NbRuRhAl (space group P4mm), (110) surface, 8.5 Å film by PET-OMat-S (machine-learned potential) → surface energy 2.01 J/m2